| crystal | case | functional | remark | transition-state level, with the zero of energy at the separated reactants [eV] | transition-state energy difference between the inhibited and uninhibited surfaces (inhibited − uninhibited, each at its best site) [eV] |
|---|---|---|---|---|---|
| bare Mo(110) surface | reaction MoF6 → MoF5* + F* at a full inhibitor layer of pyridine (bound by pyridine → C5H4N* + ½ H2; 4.6 per nm²), slab cell with a surface area of 1.54 nm² | rev-vdW-DF2//r²SCAN+rVV10 | not checked against measurements; from a constrained structure, not a true saddle; the top may be a constrained point on the way into the layer | -0.48 | 2.07 |